Calculated properties

With r²SCAN, we obtain for K3RbPd2O4 (space group Cm) (remark: doubtful) a CBM effective mass of 2.96 m₀. Calculations on BaCa2Bi2 (space group P-3m1) with HLE17 yield a CBM effective mass of 0.68 m₀. Calculations on Cs2SeF2Br3Cl (space group Fmm2) with r²SCAN yield a CBM effective mass of 0.73 m₀. Calculations on Mg2Cd2S3Se (space group R3m) with r²SCAN yield a CBM effective mass of 0.20 m₀. Calculations on Na4OBrI (space group I4mm) with LDA yield a CBM effective mass of 0.28 m₀. Calculations on KNaCdTe2 (space group I-4m2) with PBEsol yield a CBM effective mass of 0.14 m₀. With r²SCAN, we obtain for MgZnP (space group C2/m) a CBM effective mass of 0.37 m₀. With HSE06, we obtain for Ba2LuPO6 (space group Fm-3m) a CBM effective mass of 0.40 m₀. With r²SCAN, we obtain for SrCaSc4O8 (space group F-43m) a CBM effective mass of 0.89 m₀. Calculations on BaSrSn2S4 (space group P2/m) with r²SCAN yield a CBM effective mass of 0.30 m₀. Calculations on AuAgF6 (space group R-3) with r²SCAN (remark: doubtful: two programs disagree under PBEsol) yield a CBM effective mass of 1.23 m₀. With PBEsol, we obtain for CsKOsO4 (space group I-4) a CBM effective mass of 3.25 m₀. Calculations on Y4In2O9 (space group Cm) with LDA yield a CBM effective mass of 0.35 m₀. Calculations on ZnNiO2 (space group Pmmm) with r²SCAN yield a CBM effective mass of 0.26 m₀. With mBJ, we obtain for Ca3PbS4 (space group P4/mmm) a CBM effective mass of 0.25 m₀. With optB86b-vdW, we obtain for Li2BaAsP (space group I4mm) (remark: doubtful: the gap is so narrow that the bands may be inverted) a CBM effective mass of 0.39 m₀. Calculations on Cd2Zn4Se4STe (space group P1) with r2SCAN+D3(BJ)-ATM yield a CBM effective mass of 0.13 m₀. Calculations on Cs2AgRhCl6 (space group Fm-3m) with TM yield a CBM effective mass of 0.46 m₀. With PBEsol, we obtain for ordered Zn0.5Hg0.5S (space group Pmn2_1) a CBM effective mass of 0.08 m₀. With PBEsol, we obtain for CuAl3As2Se2 (space group P-4m2) a CBM effective mass of 0.12 m₀. Calculations on Cd3BiClI2 (space group Pm) with HSE12s yield a CBM effective mass of 0.12 m₀. With r²SCAN, we obtain for dicesium pentafluoroaluminate (Cs2AlF5) (space group P4/mmm) a CBM effective mass of 0.66 m₀. Calculations on K4AuCl3 (space group Pm-3m) with LDA yield a CBM effective mass of 0.60 m₀. With PBEsol, we obtain for AgGaSiSe4 (space group I-4) a CBM effective mass of 0.18 m₀.